Formula & Space group & System & Theory & Frequency at 50% cumulative lattice thermal conductivity for 100 nm grains [1/cm] & Frequency at 90% cumulative lattice thermal conductivity for 100 nm grains [1/cm] \\
\hline
Cd2Ge2AsP3 & No. 5 & T = 600 K & r2SCAN meta-GGA & 48 & 129 \\
orthoferrite SmFeO3 & No. 62 & T = 600 K & r²SCAN+U & 71 & 314 \\
magnesite (magnesium carbonate) & - & T = 600 K & r2SCAN meta-GGA & 168 & 292 \\
ZnP2S6 & No. 15 & T = 300 K & r2SCAN meta-GGA & 48 & 195 \\
zinc indate & No. 62 & T = 600 K & r2SCAN meta-GGA & 71 & 199 \\
Ba2RhNbO6 & P63/mmc & at 300 K & r2SCAN meta-GGA & 75 & 278 \\
SrBaNF & No. 160 & T = 300 K & r2SCAN meta-GGA & 68 & 242 \\
IrCs2Br4Cl2 & No. 139 & T = 300 K & r²SCAN+rVV10 & 27 & 61 \\